Simulation summary

Ni₂HfSnO₆ (space group R3); r²SCAN+U; Hf–O nearest-neighbor distance 2.03 Å; Sn–O nearest-neighbor distance 2.03 Å; Ni–O nearest-neighbor distance 2.05 Å